Q: What does r²SCAN+rVV10 give for Ga1 In1 S2 (Pmn21)?
A: The calculated band gap is 1.98 eV.

Q: What does r²SCAN+rVV10 give for Hf3 O1 S5 (Cm)?
A: The bulk modulus is 39 GPa.

Task: estimate the r²SCAN+rVV10 result for ternary skutterudite Ge3Ir2S3 (R-3).
Answer: volume 17.9 Å³ per atom

Task: estimate the HSE06 result for Rb2 Sn1 Te3 (P-1).
Answer: calculated band gap 1.93 eV

Q: What does Boltzmann equation in PET-MAD, on a structure that the potential relaxed and DFT didn't give for As2 Be2 Ca1 (P-3m1) (temperature: 300, grain: 50)?
A: The share of the lattice thermal conductivity that is tunnelling between modes at 300 K by the Boltzmann equation in a learned potential is 0.45 %, the share of the heat-carrying phonons' scattering that is by four-phonon collisions at 300 K by the Boltzmann equation in a learned potential is 13.9 %, the free path beyond which half of the heat is carried at 300 K by the Boltzmann equation in a learned potential is 48.9 nm, the lattice thermal conductivity along a at 300 K by the Boltzmann equation in a learned potential is 28.71 W/(m K), the lattice thermal conductivity along b at 300 K by the Boltzmann equation in a learned potential is 28.71 W/(m K) and the lattice thermal conductivity along c at 300 K by the Boltzmann equation in a learned potential is 15.10 W/(m K).

Task: estimate the r2SCAN result for Al1 Cu2 O2 (P-3m1).
Answer: shear modulus 63 GPa and Young's modulus 168 GPa

Task: estimate the HSEsol result for MgTe3 (P21/m).
Answer: magnetic moment 0.00 μB per atom

Q: What does r2SCAN give for the (001) surface of CaFe2Co2 (I4/mmm)?
A: The surface energy is 1.26 J/m².